Computed values

r²SCAN+rVV10//rev-vdW-DF2 gives the reaction Ni(EtCp)2* → Ni(EtCp)* + (EtCp)* on Ni/Si-terminated NiSi(111) precovered with 5.2 Cl per nm² (slab cell with a surface area of 1.54 nm²) (remark: the same calculation in rev-vdW-DF2 missed its lab check on clean surfaces' barriers; the layer rearranges into a higher form than its reference, and a lower one may exist; the search may have missed a lower arrangement of the layer; a lower path may have been missed; DFT didn't follow the whole path; the saddle is mainly another motion than the bond's breaking) an activation barrier from the adsorbed reactant of 0.89 eV.

LC-ωPBE-D3(BJ)/SMD//B3LYP-D4 gives the aqueous cleavage of the Hf-O bond of Hf(OH)F2-OHf(OH)3 (a cluster model of HfO2) by water (3 further explicit waters, in pure water, hydrolysis) (remark: this method missed its lab check; the metal has fewer neighbors than in many solids, so may react far more easily than its film; the metal may hold too few waters; ωB97M-V's barriers on metals are below measured ones; forms with a further bridge, which can be much lower, were left out) a Gibbs energy barrier at 25 °C (largest rise from the reactants or any minimum reached first) of 62.1 kJ/mol and a log10 of the Eyring rate per bond in s⁻¹ (25 °C, in pure water) of 1.9.

r²SCAN molecular dynamics gives one impact of a neutral 25 eV Ar atom on uncovered MgO(100) substrate (incident along the normal, aimed at a point 0.1 Å from the highest Mg atom, on a line that passes 0.10 Å from Mg at the top and 0.09 Å from O 2.1 Å below the top, slab at 0 K) (remark: the total energy wasn't well conserved; one trajectory, not a mean) a greatest recoil energy of any of the slab's Mg atoms of 13.00 eV and a greatest recoil energy of any of the slab's O atoms of 10.62 eV.

PW6B95-D3(BJ)//ωB97X-D3(BJ) predicts that the Zn(C2H4)(C2H5) + NH3 abstraction channel of the gas-phase Zn(C2H5)2 + NH2 reaction has a reaction enthalpy at 298 K of -62.5 kJ/mol.

r²SCAN+rVV10 predicts that the band of the bend of CH bonded to two C and Hf (the 2nd highest in wavenumber of 6 such; one mode per cell) at the reacting site after the step HfCp(NMe2)3 → Hf(C5H5)(NMe2)2* + NMe2* on clean (100) face of silicon with p(2×2)-ordered buckled dimers (1.2 nm² per periodic cell) (remark: the product may have lower forms) has a harmonic wavenumber of 1282 cm-1 and a harmonic wavenumber with D in place of H of 1005 cm-1.

B3LYP-D4/C-PCM gives the acetic acid-assisted hydrolysis of the Si-N bond of Si(NHSiH3)2(OH)-NHSiH3 (a cluster model of silicon nitride) in aqueous solution (3 additional explicit water molecules, 1 M etchant, associative mechanism) (remark: this method missed its lab check; ωB97M-V's Si-N barriers are far below those from measured etch rates) a Gibbs energy rise at 25 °C (between the two points that set ωB97M-V's barrier) of 63.7 kJ/mol.

ωB97M-V/SMD//B3LYP-D4 gives the splitting of Ge(OH)3-OSiH3 (model cluster for the oxide of SiGe) at its Ge–O bond with HF2⁻ as the etchant in aqueous medium (cluster-continuum, 1 added explicit waters, etchant at 1 M, addition–elimination via an adduct) (remark: this method missed its lab check; the change with temperature is unreliable; with so few waters the barrier may be far off) a Gibbs energy barrier at 80 °C (largest rise from the reactants or any minimum reached first) of 32.3 kJ/mol and a log10 of the Eyring rate per bond in s⁻¹ (80 °C, 1 mol/L of etchant) of 8.1.

DFT-HSE06 predicts that a Pt-for-Ge substitution (Pt_{Ge}) in rutile GeO2 in P42/mnm, #136 (net spin moment: 1 μB for charge +1, 0 μB for charge 0) (remark: such values missed their lab check) has an emission width at 0 K (electron capture at charge +1) of 0.57 eV.

r²SCAN ΔSCF gives a F–Ti defect pair (F_{O}–Ti_{Zr}) in monoclinic ZrO2 in P21/c, #14 (charge +1, on the O site with 3 Zr at 2.05 to 2.16 Å, atom: O with 1 Ti at 1.88 Å and 2 Zr at 2.17 to 2.21 Å, 1.9 Å from the defect) (remark: such values missed their lab check) a core-level O 1s binding-energy shift (relative to the same site in the perfect crystal) of 0.33 eV, a core-level O 1s binding-energy shift (relative to the mean over O's sites in the perfect crystal) of 0.11 eV, an initial-state part of the O 1s shift (relative to the same site in the perfect crystal) of 0.58 eV and a final-state (screening) part of the O 1s shift (relative to the same site in the perfect crystal) of -0.25 eV.

r²SCAN+rVV10//rev-vdW-DF2 predicts that WOCl3 on Si-terminated tetragonal WSi2(112) with 12.1 preadsorbed O atoms per nm² (slab cell with a surface area of 1.24 nm²) (remark: the same calculation in rev-vdW-DF2 missed its lab check on clean surfaces; the surface itself rearranges; the layer rearranges into a higher form than its reference, and a lower one may exist; an adsorbed state may be short-lived; may include a further rebuilding of the surface) has an adsorption energy (negative if bound) of -1.18 eV and a change in adsorption energy from the clean surface (positive if weaker) of 2.12 eV.

r²SCAN molecular dynamics gives one impact of a neutral 50 eV Ar atom on low-quartz SiO2(0001) with 5.6 HF per nm² in addition to 9.7 geminal silanols per nm² (along the surface normal, aiming point 0.1 Å from the uppermost Si atom, trajectory missing O 3.1 Å above the top by 0.63 Å and H 2.6 Å above the top by 0.63 Å, 0 K slab, depth d > 0 below the host's highest atom, d < 0 above it) (remark: one trajectory, not a mean) a distance from the projectile to its nearest atom (at 0.8 fs) of 3.33 Å, a distance from the projectile to its nearest atom (at 5 fs) of 2.69 Å, a distance from the projectile to its nearest atom (at 9.2 fs) of 2.08 Å, a distance from the projectile to its nearest atom (at 13.5 fs) of 1.59 Å, a distance from the projectile to its nearest atom (at 16.1 fs) of 1.48 Å and a distance from the projectile to its nearest atom (at 19.1 fs) of 1.58 Å.

r²SCAN ΔSCF on r²SCAN+rVV10 geometries gives a C atom (bonded to H and 2 C, and to 2 Ru of the surface) of intact adsorbed Mo(C6H6)2 on clean Ru(0001) surface (surface coverage 0.99 nm⁻²) (remark: not checked against measurements; partly dissociated, with a bond stretched by over 18%; at best metastable, as a reacted form is lower) a core-level C 1s binding-energy shift (relative to C bonded to H, 2 C and Mo in gaseous Mo(C6H6)2, after adding the adsorbate-free surface's work function) of -0.23 eV, an initial-state part of the C 1s shift (relative to C bonded to H, 2 C and Mo in gaseous Mo(C6H6)2, after adding the adsorbate-free surface's work function) of 2.32 eV and a final-state (screening) part of the C 1s shift (relative to C bonded to H, 2 C and Mo in gaseous Mo(C6H6)2, after adding the adsorbate-free surface's work function) of -2.55 eV.

ωB97M-V//ωB97X-D3(BJ) predicts that gaseous La(NEtMe)(OH) (name: (ethylmethylamido)(hydroxo)lanthanum) (remark: not checked against measurements) has an adiabatic ionization energy of 4.56 eV.

ωB97M-V/SMD//B3LYP-D4 gives the first intermediate in the cleavage of the Ge–O bond of the GeO2 cluster model Ge(OH)3-OGe(OH)3 by HF2⁻ in water (4 further explicit waters, etchant at 1 mol/L, associative path; at this point: adduct) a Ge-O Wiberg bond order (bond to the leaving group) of 0.53, an intrinsic atomic orbital charge on the central Ge of 1.75 e, an intrinsic atomic orbital charge on the leaving O of -0.93 e and a Ge-F Wiberg bond order (new bond) of 0.47.

r²SCAN ΔSCF on r²SCAN+rVV10 geometries predicts that a C atom (in C5H5Mg; bonded to H, 2 C and Mg; one of 5 alike) of the adsorbed product of the step O-H* + MgCp2 → O-Mg(C5H5)* + CpH on hydroxylated monoclinic HfO2(-111), with 2.3 terminal OH, 2.3 bridging OH and 2.3 H2O per nm² (coverage 0.76 per nm²) (remark: not checked against measurements; the product may have lower forms) has a core-level C 1s binding-energy shift (relative to C bonded to H, 2 C and Mg in gaseous MgCp2) of -1.12 eV, an initial-state part of the C 1s shift (relative to C bonded to H, 2 C and Mg in gaseous MgCp2) of -0.15 eV and a final-state (screening) part of the C 1s shift (relative to C bonded to H, 2 C and Mg in gaseous MgCp2) of -0.97 eV.

DFT-r2SCAN predicts that an O atom (bonded to 2 Ga and 1 Zn; 2.51 Å from the defect) at an O vacancy holding one H (charge +1; as H on metal; the missing O was bonded to 2 Ga and 1 Zn; nearest metals Ga at 1.6 Å, Zn at 2.3 Å, Ga at 2.8 Å, Ga at 2.8 Å and Ga at 3.2 Å) in a-GaZnO (Ga:Zn = 5:1) (remark: not checked against measurements; a learned potential made the glass; without the cell's charged background, about 0.2 eV higher per unit of positive charge; with the core hole its sign may differ) has an initial-state O 1s binding-energy shift (relative to its element's mean in the defect-free film) of 0.38 eV and an initial-state O 1s binding-energy shift (relative to the same atom without the defect) of 0.43 eV.

r²SCAN with semicore states predicts that an O atom (bonded to 2 Ga and 1 Zn at 1.84 to 1.97 Å) in amorphous In-Ga-Zn-O (In:Ga:Zn = 2:1:3) (non-defective cell, melt-quench realization 5) (remark: such values missed their lab check; a learned potential made the glass) has a quadrupole coupling C_Q of ¹⁷O of 3.08 MHz.

r²SCAN on HSE06 geometries predicts that a K-for-Al substitution (K_{Al}) in AlN (charge -1, spin 1/2, about Cs symmetry, nucleus: Al with 4 N at 1.88 to 1.90 Å, 3.2 Å from the atom with the most spin, mean of 2 alike) has a quadrupole coupling eQVzz/h of ²⁷Al of 2.21 MHz and a net spin on the atom (in its Voronoi cell) of -0.001 electrons.

HSE06 on r²SCAN geometries gives a Ga atom (bonded to 4 O; 3.33 Å from the defect) at interstitial H (charge +1; as a hydroxyl; nearest metals Ga at 2.5 Å, Ga at 2.5 Å, Ga at 3.3 Å, Zn at 3.4 Å and Ga at 3.5 Å) in amorphous In-Ga-Zn-O (In:Ga:Zn = 1:3:2) (remark: such values missed their lab check; a learned potential made the glass) a quadrupole coupling C_Q of ⁷¹Ga of 20.9 MHz.

DFT-r2SCAN predicts that a Ga atom (bonded to 5 O; 3.74 Å from the defect) at an O vacancy holding one H (charge +1; as H on metal; the missing O was bonded to 2 Ga and 1 Zn; nearest metals Ga at 1.8 Å, Ga at 1.8 Å, Zn at 2.6 Å, Zn at 3.2 Å and Ga at 3.4 Å) in amorphous In-Ga-Zn-O (In:Ga:Zn = 1:3:6) (remark: such values missed their lab check; a learned potential made the glass) has a quadrupole coupling C_Q of ⁷¹Ga of -17.2 MHz and a field-gradient asymmetry η of 0.40.

HSE06-D3(BJ)//r²SCAN+rVV10 with a ωB97M-V cluster correction predicts that the etch step (*Ge)2(*GeH)Si(OH) + H2O(g) → (*Ge)2Si(OH)2 + *GeH2 (H2O breaking the Si-Ge dimer bond) on H-terminated Si0.5Ge0.5(100)-(2×1) with one H per dimer atom (Si site with initial bond lengths Si-O 1.66 Å and Si-Ge 2.39, 2.39, 2.46 Å, breaking the 2.46 Å bond, 1.22 nm² cell) (remark: r2SCAN+rVV10 missed its lab check on barriers; one random arrangement of the alloy) has an activation barrier (from the adsorbed state) of 1.26 eV.

r²SCAN on HSE06 geometries gives a Ga–Ga defect pair (Ga_{Al}–Ga_{Al}) in α-Al2O3 (charge +1, spin 1/2, about C1 symmetry, nucleus: Al with 6 O at 1.82 to 1.99 Å, 1.86 Å from the atom with the most spin) a quadrupole coupling eQVzz/h of ²⁷Al of -2.83 MHz and a net spin on the atom (in its Voronoi cell) of -0.007 electrons.

r²SCAN+rVV10 gives one H2 molecule in ZnSnO3 in non-crystalline form (at one supercell's bottleneck, with a closest H–O contact of 1.85 Å and its centre 1.52 Å from the nearest atom of the empty host) (remark: not checked against measurements; a learned potential made the glass; bonds of the glass change; for the intact gas, which may also react with the glass; one of the path's saddles is unconfirmed, so the barrier may be too low; a lower path may be missing) a barrier to permeation (highest point of the easiest path through the glass, relative to the free gas) of 1.66 eV, a barrier to diffusion (highest point of the easiest path through the glass, relative to the lowest site) of 1.56 eV and a zero-point correction to the barrier to permeation of 0.19 eV.

DFT-r2SCAN predicts that a Ga atom (bonded to 4 O; 3.07 Å from the defect) (the lower in shift of 2 such) at an O vacancy (charge +2; the missing O was bonded to 2 Ga and 1 Zn; nearest metals Ga at 1.8 Å, Zn at 2.3 Å, Ga at 2.4 Å, Ga at 3.1 Å and Ga at 3.1 Å) in a-GaZnO (Ga:Zn = 2:1) (remark: not checked against measurements; a learned potential made the glass; without the cell's charged background, about 0.2 eV higher per unit of positive charge; with the core hole its sign may differ) has an initial-state Ga 1s binding-energy shift (relative to its element's mean in the defect-free film) of 0.23 eV and an initial-state Ga 1s binding-energy shift (relative to the same atom without the defect) of -0.03 eV.

DFT-r2SCAN predicts that an O atom (bonded to 2 In and 2 Ga; 2.86 Å from the defect) at an O vacancy (charge 0; the missing O was bonded to 3 In and 1 Ga; nearest metals In at 1.7 Å, In at 2.0 Å, In at 2.4 Å, Ga at 2.4 Å and Ga at 3.4 Å) in a-InGaO (In:Ga = 1:1) (remark: not checked against measurements; a learned potential made the glass; with the core hole its sign may differ) has an initial-state O 1s binding-energy shift (relative to its element's mean in the defect-free film) of -0.09 eV and an initial-state O 1s binding-energy shift (relative to the same atom without the defect) of 0.31 eV.

r²SCAN+rVV10//rev-vdW-DF2 predicts that Ni(PF3) at Ni-terminated Ni2Si(100) (δ phase, b < a < c axis convention) precovered by 1.9 PF3 per nm² (slab cell with a surface area of 1.05 nm²) (remark: the same calculation in rev-vdW-DF2 missed its lab check on clean surfaces) has a formation energy (against Ni(s), HF(g), PH3(g) and H2(g)) of -3.20 eV and a change in adsorption energy from the clean surface (positive if weaker) of -0.02 eV.

r²SCAN+rVV10 on rescaled r²SCAN geometries gives O at an interstitial site (O_{i}) in WN in Pm-3m, #221 (host N forced off its site and replaced there by O, exposed to 1 bar H2O + 1 bar H2, compound formation suppressed) (remark: not checked against measurements; the lowest interstitial has a host atom off its site, which may take a high barrier to reach; in the undisturbed crystal it would dissolve less, bind to vacancies much more strongly and perhaps move faster) a log10 of the solubility in O atoms per host atom (100 °C) of -2.3 and a log10 of the solubility in O atoms per host atom (400 °C) of -2.1.

binary-encounter-Bethe (BEB) theory on G0W0 levels//ωB97X-D3(BJ) gives gaseous Sn(NEtMe)4 (name: tetrakis(ethylmethylamido)tin) (remark: not checked against measurements) a total electron-impact ionization cross section at 8 eV of 0.0494 Å², a total electron-impact ionization cross section at 10 eV of 1.40 Å², a total electron-impact ionization cross section at 12 eV of 3.07 Å², a total electron-impact ionization cross section at 15 eV of 8.06 Å², a total electron-impact ionization cross section at 20 eV of 19.4 Å² and a total electron-impact ionization cross section at 30 eV of 35.7 Å².

HSE06 ΔSCF gives an O atom (bonded to 4 Ga at 1.93 to 2.07 Å; 4.6 Å from the defect's centre; 1.6 Å into the β-Ga2O3 from the interface) at an O vacancy (charge +2; 6.0 Å into the β-Ga2O3 from the interface) in a stack of a-Al2O3 on (-201)-oriented β-Ga2O3 (remark: atoms' shifts narrowly missed their lab check; one small model of the interface; the glass has partly ordered) a core-level O 1s binding-energy shift (relative to the mean line inside the β-Ga2O3 without the defect) of 0.61 eV.

r²SCAN+rVV10 gives the reaction Sn(N2H4)* + 4 F* → Sn vacancy + SnF4(N2H4)(g) at a top Sn atom (originally bonded to 5 O and 1 F) on fluorinated rutile SnO2(110) slab with 9.3 surface F per nm² (1.29 nm² slab cell) (remark: not checked against measurements; a state may be metastable; sensitive to the slab's thickness) a desorption energy of the etch product of 5.70 eV.

r²SCAN ΔSCF predicts that a Se–H defect pair (Se_{As}–H_{i}) in GaAs (charge 0, atom: As with 4 Ga at 2.42 to 2.46 Å, 3.0 Å from the defect) (remark: such values missed their lab check; one k-point can split like atoms by about 0.3 eV) has a core-level As 3d binding-energy shift (relative to the perfect crystal) of -0.14 eV, an initial-state part of the As 3d shift (relative to the perfect crystal) of -0.14 eV and a final-state (screening) part of the As 3d shift (relative to the perfect crystal) of 0.00 eV.

B3LYP-D4/C-PCM gives the third transition structure in water-induced Si-N bond breaking of the Si(NH2)2(OH)-NHSiH3 model cluster of silicon nitride, in aqueous solution (1 further explicit water, in pure water, associative path; at this point: H transfer) a Si-N distance (bond to the leaving group) of 2.004 Å and a magnitude of the imaginary frequency of 561 cm-1.